First-principles data

CH3CCH adsorbed on Mo(111) by RPBE//rev-vdW-DF2 (remark: the same calculation in rev-vdW-DF2 missed its lab check on binding energies) → harmonic free energy of adsorption at 10 Pa (200 °C) -0.77 eV, harmonic free energy of adsorption at 10 Pa (300 °C) -0.50 eV, harmonic free energy of adsorption at 10 Pa (400 °C) -0.23 eV